Simulation summary

| crystal | space group | case | method | remark | result | experiment |
|---|---|---|---|---|---|---|
| VAl | P21/m | - | PET-OMAD-S (machine-learned potential) | without LO-TO splitting | highest phonon wavenumber at q = 0 (without LO–TO splitting) 375 cm⁻¹ | - |
| stibnite-type bismuth sulfide | - | +1.5% biaxial strain in the (100) plane, other dimensions held | sX-LDA | - | calculated direct band gap 1.728 eV | Bi2S3 (Pnma): smallest direct gap = 1.7 eV (electrodeposited film) |